Calculated properties

Calculations on Cr2 Mo4 Ta3 (P-3m1) (+0.75% uniaxial strain along [1-100]) with PBEsol yield an electronic density of states near the Fermi level (within about 0.2 eV) of 0.581 states/eV per atom, an E(ε) − E(0) of 0.586 meV per atom and a σ (uniaxial, tension positive) of 1.681 GPa.

With optB88-vdW, we obtain for Ca1 In7 Ir2 (I4/mmm) an electronic density of states near the Fermi level (within about 0.2 eV) of 0.555 states/eV per atom.

Calculations on La1 Mn1 Si2 (Cmcm) with r2SCAN (remark: doubtful: the cell isn't fully relaxed) yield an electronic density of states near the Fermi level (within about 0.2 eV) of 0.528 states/eV per atom, a spin polarization near the Fermi level of -9.36 % and a largest local magnetic moment (spin contribution) of 3.279 μ_B. In experiments on it, the ordered moment is 2.07 μB (TbFeSi2 type, for Mn, neutron diffraction).

Calculations on B2 InTe (at 6 GPa) with SCAN yield an electronic density of states near the Fermi level (within about 0.2 eV) of 0.576 states/eV per atom and a mean Fermi speed of 8.672 10⁵ m/s.

Calculations on nickeline (NiAs) (P6_3/mmc) (-1.5% biaxial strain in the (10-10) plane) with revTPSS yield an electronic density of states near the Fermi level (within about 0.2 eV) of 0.541 states/eV per atom, a mean Fermi speed of 5.559 10⁵ m/s, an E(ε) − E(0) of 3.239 meV per atom and a mean in-plane normal stress in the tension-positive convention of -2.562 GPa.

With PBEsol, we obtain for Cu3Bi (I4/mmm) (on the lattice of Ni3Bi) an electronic density of states near the Fermi level (within about 0.2 eV) of 0.324 states/eV per atom and a mean Fermi speed of 9.057 10⁵ m/s.

Calculations on Hf2 Si1 (P-62m) with HSE12 yield an electronic density of states near the Fermi level (within about 0.2 eV) of 0.261 states/eV per atom and an energy per atom referenced to the I4/mcm structure of 85.79 meV per atom.

Calculations on Fe1 Ir2 Pd1 Ti2 Tl2 (P-4m2) (on the lattice of Ti2FeIr2PdAl2) with PBEsol yield an electronic density of states near the Fermi level (within about 0.2 eV) of 0.533 states/eV per atom, a spin polarization near the Fermi level of 27.06 %, a c11 of 433.4 GPa, a c12 of 211.4 GPa, a c13 of 378.3 GPa and a c33 of 352.0 GPa.

Calculations on InNbS3 (P21/m) (-0.5% biaxial strain in the (100) plane) with HSE06+D3(BJ) yield an electronic density of states near the Fermi level (within about 0.2 eV) of 0.144 states/eV per atom.

Calculations on RuCu3Al3 (R3m) (-1% uniaxial strain along [11-20]) with HISS yield an electronic density of states near the Fermi level (within about 0.2 eV) of 0.332 states/eV per atom, an E(ε) − E(0) of 0.856 meV per atom and a σ (uniaxial, tension positive) of -1.819 GPa.

Calculations on Ti2InN MAX phase (+1.5% biaxial strain in the (0001) plane) with MS-PBEl yield an electronic density of states near the Fermi level (within about 0.2 eV) of 0.594 states/eV per atom, an E(ε) − E(0) of 4.803 meV per atom and a mean in-plane normal stress in the tension-positive convention of 3.281 GPa.

With PBEsol+D3(BJ), we obtain for MgCd3Se3Te (Pmm2) an electronic density of states near the Fermi level (within about 0.2 eV) of 0.221 states/eV per atom.

Calculations on Pb1 Se2 Zn1 (P4/mmm) with PBEsol+D3(BJ) yield an electronic density of states near the Fermi level (within about 0.2 eV) of 0.216 states/eV per atom and a mean Fermi speed of 7.010 10⁵ m/s.

With v2-sregTM, we obtain for TiSe (P63/mmc) an electronic density of states near the Fermi level (within about 0.2 eV) of 0.538 states/eV per atom.

Calculations on Cu5 Si1 Sn1 (P4/mmm) (-3% uniaxial strain along [110], other dimensions held) with MS1 yield an electronic density of states near the Fermi level (within about 0.2 eV) of 0.270 states/eV per atom.

With PBEsol, we obtain for Co2 Nb1 Ru2 Ti1 (Imm2) an electronic density of states near the Fermi level (within about 0.2 eV) of 1.216 states/eV per atom.

With PBEsol, we obtain for C1 Y1 (Cmcm) an electronic density of states near the Fermi level (within about 0.2 eV) of 0.439 states/eV per atom and a mean Fermi speed of 4.776 10⁵ m/s.

Calculations on D022 NbAl3 (+2% biaxial strain in the (110) plane, other dimensions held) with HSE06 yield an electronic density of states near the Fermi level (within about 0.2 eV) of 0.123 states/eV per atom, an E(ε) − E(0) of 13.51 meV per atom and a mean in-plane normal stress in the tension-positive convention of 6.550 GPa.

With AM05, we obtain for Ni5 V1 (F-43m) an electronic density of states near the Fermi level (within about 0.2 eV) of 0.848 states/eV per atom.

With HSE12, we obtain for Al1 B2 (P6/mmm) (-2% uniaxial strain along [1-100]) an electronic density of states near the Fermi level (within about 0.2 eV) of 0.102 states/eV per atom, an E(ε) − E(0) of 6.187 meV per atom and a σ (uniaxial, tension positive) of -11.43 GPa.

With HSE06, we obtain for Rh1 Ru1 Ti4 (P4/mmm) an electronic density of states near the Fermi level (within about 0.2 eV) of 0.478 states/eV per atom.

With r2SCAN, we obtain for Sc3ZrPt2 (P4/mmm) an electronic density of states near the Fermi level (within about 0.2 eV) of 0.783 states/eV per atom.

Calculations on La3Cd2Sn4 (C2/m) with PBEsol yield an electronic density of states near the Fermi level (within about 0.2 eV) of 0.483 states/eV per atom, a Hill shear modulus of 26.93 GPa, an aggregate Young's modulus Y (VRH) of 69.70 GPa, a Hill-averaged Poisson ratio of 0.294, an isotropic aggregate V_P of 3.527 km s⁻¹ and a speed of sound (shear waves, polycrystal) of 1.904 km s⁻¹.

With vdW-DF2, we obtain for O1 Ti3 Zr1 (Pm-3m) an electronic density of states near the Fermi level (within about 0.2 eV) of 0.897 states/eV per atom, a Hill shear modulus of 55.46 GPa, an aggregate Young's modulus Y (VRH) of 145.3 GPa, a c11 of 174.3 GPa, a c12 of 103.6 GPa and a c44 of 74.95 GPa.

Calculations on Bi3 Cu1 In3 (Fmm2) with r2SCAN yield an electronic density of states near the Fermi level (within about 0.2 eV) of 0.415 states/eV per atom.

Calculations on Ba2 Cu1 Li1 O4 (P4/mmm) (on the lattice of LiSr2CuO4) with PBEsol yield an electronic density of states near the Fermi level (within about 0.2 eV) of 0.100 states/eV per atom, a Hill shear modulus of 66.49 GPa, an aggregate Young's modulus Y (VRH) of 175.6 GPa, a c11 of 263.2 GPa, a c12 of 94.40 GPa and a c13 of 127.5 GPa.

With PBEsol, we obtain for Mo1 Pd4 W1 (P4/mmm) (+4.5% shear strain between [001] and [110]) an electronic density of states near the Fermi level (within about 0.2 eV) of 0.750 states/eV per atom, an E(ε) − E(0) of 11.60 meV per atom and a tangential stress of 5.692 GPa.

With HSE06, we obtain for ZrTa3Pt2Ge4 (Cm) (-1% uniaxial strain along [001]) an electronic density of states near the Fermi level (within about 0.2 eV) of 0.288 states/eV per atom, an E(ε) − E(0) of 0.736 meV per atom and a σ (uniaxial, tension positive) of -1.377 GPa.

With MS-B86bl, we obtain for C40 VSi2 (+1% biaxial strain in the (11-20) plane) an electronic density of states near the Fermi level (within about 0.2 eV) of 0.575 states/eV per atom, an E(ε) − E(0) of 3.830 meV per atom and a mean in-plane normal stress in the tension-positive convention of 4.593 GPa.

Calculations on CaNi2As2 (P4/nmm) (-4.5% biaxial strain in the (001) plane, other dimensions held) with r2SCAN (remark: doubtful: the k-mesh, or the interpolation on it, may be too coarse) yield an electronic density of states near the Fermi level (within about 0.2 eV) of 0.521 states/eV per atom.

Calculations on Ge1 P3 Zr2 (P-4m2) with LDA yield an electronic density of states near the Fermi level (within about 0.2 eV) of 0.315 states/eV per atom.

Calculations on Au6 Ba2 Ge1 Si1 (P4mm) (at 6 GPa) with r2SCAN (remark: doubtful: the k-mesh, or the interpolation on it, may be too coarse) yield an electronic density of states near the Fermi level (within about 0.2 eV) of 0.414 states/eV per atom.